Computed values

PBEsol gives lead on the bismuth site in AlBi2ScO6 (#148) (1 in every 8 substituted) a substitution energy of 1.20 eV.

r2SCAN gives Co2Mn(0001) (#164) (thickness t = 11.8 Å) (remark: doubtful) a vacuum work function of 4.80 eV.

PBEsol gives Al4CuRh (#97) a cell volume per atom of 15.0 Å³ per atom.

HSE06@PBE gives a film, in (11-20) orientation, of ZnSiCS (slab thickness of about 8 Å, indexed in the ordered cell, S atoms nearest the surface replaced with O) a calculated min. direct gap of 1.398 eV.

PBEsol gives a (10-10) film of Na3Bi (about 9 Å thick) a vacuum work function of 3.11 eV.

HSE06 gives AgLiCl2 (#31) ((001) biaxial strain, ε∥ = +0.5%) a calculated largest gap near EF of 3.876 eV and a calculated energy of the lowest unoccupied state relative to the highest occupied state of 3.876 eV.

PBEsol predicts that ZnPdP4 (#7) has a calculated largest gap near EF of 0.462 eV and a calculated energy of the lowest unoccupied state relative to the highest occupied state of 0.462 eV.

PBEsol predicts that a film, in (001) orientation, of ThN (thickness of about 13 Å, with substitution of the outermost Th by La) has a mean density of states in a window of roughly ±0.2 eV centred on EF of 0.319 states/eV per atom.

PW91 gives a freestanding sheet of HfTe2 (#164) (number of layers: 1) a mean density of states in a window of roughly ±0.2 eV centred on EF of 0.294 states/eV per atom.

PBEsol gives a neutral Si-on-Nb antisite in NbTi3Si4 (Pmmm) (32-atom cell, from the pure elements) (remark: doubtful: it includes the strain energy of another functional's geometry) an energy of formation of 0.94 eV.

HSE06 gives a sheet of Hf2Sn2TeS3Se4 a calculated band gap of 0.65 eV.

PBE gives Mn3Fe3Ge2 (Amm2) a heat of formation of -0.08 eV atom⁻¹.

PBE gives CdGeP2 chalcopyrite(110) (thickness t = 8.1 Å) (remark: doubtful: it includes the strain energy of another functional's geometry) a surface energy σ of 0.57 J/m².

r2SCAN+D3(BJ) predicts that the (110) surface of zinc-blende AlP (F-43m) (3.9 Å film) has a calculated band gap of 2.61 eV. Experiment gives bulk AlP (F-43m) a band gap of 2.45 eV (300 K).

PBE gives a neutral potassium monovacancy (10-fold site) in ZnK4P2 (#166) (28-atom supercell, elemental reference states) an energy of formation of 1.59 eV.

PBEsol predicts that CuCoCr(100) (#44) (thickness t = 5.0 Å) (remark: doubtful) has a surface energy σ of 2.77 J/m².

PW91 predicts that the (100) surface of Ga2S3 (Imm2) (9.1 Å film) (remark: doubtful: it includes the strain energy of another functional's geometry) has a surface energy σ of 0.34 J/m².

PBE predicts that FeTeS(010) (#31) (thickness t = 9.7 Å) (remark: doubtful) has an average nearest-neighbor distance of 2.267 Å, a slab thickness d between the centres of the outermost atoms of 10.89 Å and a shortest interatomic distance of 2.118 Å.

MACE-MPA-0 (machine-learned potential) predicts that ordered SnS0.5Se0.5(100) (#31) (thickness t = 6.2 Å) has a surface energy σ of 0.38 J/m².

PBE predicts that ordered SrAl0.5In1.5S4 (#6) has a theoretical density of 3.639 g/cm3, an average nearest-neighbor distance of 2.490 Å, a unit-cell edge length a of 6.153 Å, a b of 10.72 Å, a c-axis length of 6.255 Å and a conventional unit-cell parameter β of 117.3 deg.

PBE predicts that Sn4Ni3(001) (#12) (thickness t = 14.9 Å) (remark: doubtful: it includes the strain energy of another functional's geometry) has a surface energy σ of 1.00 J/m².

optB88-vdW gives HgPt3(111) (#221) (thickness t = 9.3 Å) a mean density of states in a window of roughly ±0.2 eV centred on EF of 1.124 states/eV per atom.

PBE gives VCa2N3(001) (#15) (thickness t = 17.2 Å) an ionization energy of 4.53 eV.

PBE predicts that In(001) (#229) (thickness t = 9.5 Å) has a vacuum work function of 3.82 eV. As measured, In (I4/mmm) has a work function of 4.09 eV (polycrystal, photoelectric effect).

optB88-vdW gives AlIn2NSb2(11-20) (#156) (thickness t = 8.3 Å) (remark: doubtful: it includes the strain energy of another functional's geometry) a surface energy σ of 0.27 J/m².

PBEsol predicts that Ni3Pd (#47) has a polycrystalline Poisson's ratio ν (Hill average) of 0.322, an isotropic aggregate VP of 5.722 km/s, a polycrystalline transverse sound velocity of 2.930 km/s and an elastic Debye temperature θD of 432.6 K.

LDA predicts that the (010) surface of GeSc2SeTe3 (Imm2) (8.6 Å film) has a surface energy σ of 0.46 J/m².

HSE06@PBE gives RbCl(110) (#221) (thickness t = 8.2 Å) an ionization energy of 6.45 eV.

PBE predicts that the (11-20) surface of La3LuO6 (P3m1) (7.7 Å film) has a conduction band minimum below the vacuum level of 1.33 eV.

PBE predicts that B2NP(11-20) (#156) (thickness t = 8.7 Å) has an ionization energy of 4.74 eV.

PBE gives CuScTe2(11-20) (#156) (thickness t = 4.2 Å) a surface energy σ of 0.27 J/m².

PBEsol predicts that AlCoTi4N2(11-20) (#187) (thickness t = 7.3 Å) has a vacuum work function of 3.30 eV.